First-principles data

LDA gives a Co-on-Ni substitution (Co_Ni) (6-fold site) in cubic Ti4Ni7Ge6 (Im-3m) (1 in 14) (remark: doubtful: it includes the strain energy of another functional's geometry) an energy of substitution of -0.29 eV.